Simulation summary

HSE06 gives VAlC2 (P3m1) (remark: doubtful: it relaxed to a cell whose proportions differ from the given one's by over 8%) a volume of 11.4 Å³/atom. r²SCAN predicts that HfPt₂Ga (P6₃/mmc, hexagonal) (+0.75% biaxial strain in the (11-20) plane) has a volume of 17.1 Å³/atom. SevenNet-l3i5 (machine-learned potential) predicts that BaPdZnAs₂ (I4̄m2, tetragonal) has a volume of 22.6 Å³/atom. r²SCAN gives Na2SnCd2Te4 (C2/m) an electron effective mass of 0.25 m_e. r²SCAN gives YHfInGa (F4̄3m, cubic) a formation energy of -0.31 eV/atom. rVV10 predicts that SnGe₃SeS₂Te (Pm, monoclinic) has an electron effective mass of 0.43 m_e. HSE06 predicts that Ga4SbAsBi2 (I-4) has a volume of 28.7 Å³/atom. PET-OMat-S (machine-learned potential) gives BaSbSi (P-6m2) a lowest optical phonon at the zone centre (negative if imaginary) of 53.28 cm⁻¹. PBEsol gives Ag₃NbSe₄ (P4̄3m, cubic) a hole mass (harmonic mean over directions) of 0.593 m_e, a shear modulus (Hill average) of 12.59 GPa, a Young's modulus (Hill average) of 32.58 GPa, an elastic constant C11 of 55.74 GPa and an elastic constant C12 of 11.58 GPa. HSE06 predicts that HfSi₃CGe₃ (Pmm2, orthorhombic) has a lowest optical phonon at the zone centre (negative if imaginary) of 33.95 cm⁻¹. BEEF-vdW predicts that Pt₄Pd₃In (I4/mmm, tetragonal) has a volume of 16.3 Å³/atom. optB88-vdW gives Hf₂SnS₂Se₄ (P3m1, trigonal) a formation energy of -1.16 eV/atom. AM05 gives Sc6BiAs2Se3 (C2/m) a formation energy of -1.44 eV/atom. PBEsol predicts that W₄VC₅ (P6̄m2, hexagonal) has a density of states within about 0.2 eV of the Fermi level of 0.326 states/eV per atom, a shear modulus (Hill average) of 251.4 GPa, a Young's modulus (Hill average) of 618.7 GPa, an elastic constant C11 of 674.1 GPa, an elastic constant C12 of 244.9 GPa and an elastic constant C13 of 174.9 GPa. r²SCAN predicts that MgAg₂SiSe₄ (I4̄2m, tetragonal) (+3% uniaxial strain along [001], other dimensions held) has a theoretical band gap of 1.12 eV. r²SCANh predicts that ZnN2F2 (C2/m) has a theoretical band gap of 6.62 eV. HSE06 predicts that In₂GaAs₂Bi (Cm, monoclinic) (remark: doubtful: it includes the strain energy of another functional's geometry) has a formation energy of -0.24 eV/atom. r²SCAN+D4+SOC predicts that BaAl₂Se₂Te₂ (Cccm, orthorhombic) (-2% uniaxial strain along [100]) has a volume of 32.1 Å³/atom. LAK predicts that ZnScGaS₃Te (P1, triclinic) has an electron effective mass of 1.41 m_e. r²SCAN predicts that Y₄As₃S (Cmmm, orthorhombic) has a formation energy of -2.00 eV/atom. BEEF-vdW gives Ti2PtAuIn2 (P-6m2) a volume of 18.6 Å³/atom. MACE-MPA-0 (machine-learned potential) predicts that Pd₄Ni (I4/mmm, tetragonal) (-1% uniaxial strain along [110]) has an energy relative to the unstrained cell of 0.410 meV/atom and a uniaxial stress, positive in tension of -0.889 GPa. HLE16 gives Cs₃KAg₄O₄ (P1, triclinic) a hole mass (harmonic mean over directions) of 3.706 m_e. PBEsol gives La₃AuCu₂ (P4/mmm, tetragonal) a shear modulus (Hill average) of 19.42 GPa, a Young's modulus (Hill average) of 52.90 GPa, an elastic constant C11 of 86.39 GPa, an elastic constant C12 of 52.48 GPa, an elastic constant C13 of 51.93 GPa and an elastic constant C33 of 88.23 GPa.